Crystal, Functional, Result
"Na₂O (111)/Si (111) heterojunction, coincidence cell 2", r2SCAN+rVV10 with HSE06 band edges, valence-band offset (film minus the substrate) -0.530 eV; conduction-band offset (film minus the substrate) 1.95 eV
"Au (110) covered by NbAs₂ (201̄), coincidence cell 3", r2SCAN+rVV10, interfacial work of separation 1.91 J/m^2; closest atomic contact across the interface 2.44 Å; work function difference (film minus the substrate) -0.0220 eV